Calculated properties

Formula & Method & Hole barrier from the film into the substrate [eV] \\
\hline
P63mc ZnS(10-10) [4H polytype] on I4/mmm Bi2O2Se(101) & r2SCAN+rVV10 with HSE06 band edges & -1.00 \\